DFT results

r²SCAN+rVV10 predicts that an unsupported (101) nanosheet comprising 4 cationic layers of orthorhombic Pca21-HfO₂ (polar axis c, with 1 × (OH⁻ added on the positive face and H⁺ added on the negative face) per 36 Å² cell) (remark: the same calculation in HSE06 missed its lab check; sensitive to the arrangement of H; the k-mesh can miss a band edge) has an ionisation potential from the bulk valence band maximum at the positively polarised face of 6.45 eV and an ionisation energy I from bulk Ev at the surface with negative bound charge of 6.58 eV.
one-shot HSE06 on r²SCAN+rVV10 orbitals and geometries gives an unsupported (110) nanosheet comprising 8 cationic layers of orthorhombic Pca21-Hf₀.₅Zr₀.₅O₂ (polar axis c, Hf and Zr in alternate planes, with 1 H2O taken up on each face per 37 Å² cell) (remark: this method missed its lab check; sensitive to the arrangement of H; the k-mesh can miss a band edge) a mean bulk-based ionization potential (IP) of the top and bottom surfaces of 7.19 eV.
one-shot HSE06 on r²SCAN+rVV10 orbitals and geometries gives a free-standing (211) slab of antipolar orthorhombic (Pbca) ZrO₂ with 4 cation layers (indexed on a 10.1 × 5.3 × 5.1 Å cell, bare) (remark: not checked against measurements; the k-mesh can miss a band edge) an ionization energy averaged over both surfaces of 7.81 eV, a mean of the top- and bottom-surface EAs of 2.60 eV and a calculated energy band gap (counting any surface states) of 5.2 eV.